{"formula": "Cd(HSO4)2", "sg": "P21/c", "xc": "r2SCAN+rVV10", "intralayer electron effective mass [m0]": 0.60, "electron DOS mass m_de [m0]": 0.63, "electron effective density of states (Nc) at room temperature [cm^-3]": 1.3e+19, "splitting between the lowest and second-lowest conduction bands [eV]": 0.39, "hole effective mass [m0]": 12, "intralayer hole effective mass [m0]": 8.5}
{"formula": "monoclinic AgCdBr4", "sg": "P2/m, monoclinic", "xc": "r2SCAN+rVV10", "intralayer electron effective mass [m0]": 3.5, "electron DOS mass m_de [m0]": 10, "electron effective density of states (Nc) at room temperature [cm^-3]": 8e+20, "gap to the next-higher conduction band in the same spin channel [eV]": 3.48, "hole effective mass [m0]": 1.5, "intralayer hole effective mass [m0]": 1.1}
{"formula": "triclinic C28H28Br2Cd2N4O10", "sg": "P-1, triclinic", "xc": "r2SCAN+rVV10", "intralayer electron effective mass [m0]": 11, "electron DOS mass m_de [m0]": 5.5, "electron effective density of states (Nc) at room temperature [cm^-3]": 3.2e+20, "splitting between the lowest and second-lowest conduction bands [eV]": 0.09, "valence-band density-of-states effective mass [m0]": 15, "N_V (300 K) [cm^-3]": 1.5e+21}
{"formula": "triclinic ordered TcSe0.5S1.5", "sg": "P-1, triclinic", "xc": "r2SCAN+rVV10", "intralayer electron effective mass [m0]": 1.2, "electron DOS mass m_de [m0]": 2.9, "electron effective density of states (Nc) at room temperature [cm^-3]": 1.2e+20, "splitting between the lowest and second-lowest conduction bands [eV]": 0.25, "hole effective mass [m0]": 1.2, "intralayer hole effective mass [m0]": 1.3}
{"formula": "triclinic AgBSe2", "sg": "P-1, triclinic", "xc": "r2SCAN+rVV10", "intralayer electron effective mass [m0]": 0.31, "electron DOS mass m_de [m0]": 0.50, "electron effective density of states (Nc) at room temperature [cm^-3]": 9e+18, "splitting between the lowest and second-lowest conduction bands [eV]": 1.21, "hole effective mass [m0]": 0.70, "intralayer hole effective mass [m0]": 0.99}
{"formula": "monoclinic Bi2AlSe4Br", "sg": "C2/m, monoclinic", "xc": "r2SCAN+rVV10", "intralayer electron effective mass [m0]": 0.29, "electron DOS mass m_de [m0]": 0.53, "electron effective density of states (Nc) at room temperature [cm^-3]": 9.8e+18, "splitting between the lowest and second-lowest conduction bands [eV]": 0.65, "hole effective mass [m0]": 0.73, "intralayer hole effective mass [m0]": 0.55}
{"formula": "monoclinic CdSb2S3Br2", "sg": "C2/m, monoclinic", "xc": "r2SCAN+rVV10", "intralayer electron effective mass [m0]": 0.29, "electron DOS mass m_de [m0]": 0.93, "electron effective density of states (Nc) at room temperature [cm^-3]": 2.2e+19, "splitting between the lowest and second-lowest conduction bands [eV]": 0.30, "hole effective mass [m0]": 2.2, "intralayer hole effective mass [m0]": 1.7}
{"formula": "monoclinic Sb3O6TeCl", "sg": "Cm, monoclinic", "xc": "r2SCAN+rVV10", "intralayer electron effective mass [m0]": 0.78, "electron DOS mass m_de [m0]": 3.1, "electron effective density of states (Nc) at room temperature [cm^-3]": 1.4e+20, "splitting between the lowest and second-lowest conduction bands [eV]": 0.46, "hole effective mass [m0]": 1.3, "intralayer hole effective mass [m0]": 1.4}
{"formula": "monoclinic LiRuCl6", "sg": "C2/m, monoclinic", "xc": "r2SCAN+rVV10", "intralayer electron effective mass [m0]": 2.9, "electron DOS mass m_de [m0]": 5.6, "electron effective density of states (Nc) at room temperature [cm^-3]": 3.4e+20, "gap to the next-higher conduction band in the same spin channel [eV]": 0.14, "hole effective mass [m0]": 1.5, "intralayer hole effective mass [m0]": 1.0}
{"formula": "monoclinic Cd3In2F8", "sg": "C2/m, monoclinic", "xc": "r2SCAN+rVV10", "intralayer electron effective mass [m0]": 0.97, "electron DOS mass m_de [m0]": 0.74, "electron effective density of states (Nc) at room temperature [cm^-3]": 1.6e+19, "splitting between the lowest and second-lowest conduction bands [eV]": 1.79, "hole effective mass [m0]": 2.0, "intralayer hole effective mass [m0]": 2.0}
{"formula": "monoclinic C4H2O4Pb", "sg": "P21/c, monoclinic", "xc": "r2SCAN+rVV10", "intralayer electron effective mass [m0]": 2.1, "electron DOS mass m_de [m0]": 3.1, "electron effective density of states (Nc) at room temperature [cm^-3]": 1.4e+20, "splitting between the lowest and second-lowest conduction bands [eV]": 0.26, "hole effective mass [m0]": 5.4, "intralayer hole effective mass [m0]": 7.5}
{"formula": "monoclinic C18H12N6O4Zn", "sg": "C2, monoclinic", "xc": "r2SCAN+rVV10", "intralayer electron effective mass [m0]": 8.5, "electron DOS mass m_de [m0]": 7.9, "electron effective density of states (Nc) at room temperature [cm^-3]": 5.6e+20, "splitting between the lowest and second-lowest conduction bands [eV]": 0.03, "hole effective mass [m0]": 8.5, "intralayer hole effective mass [m0]": 12}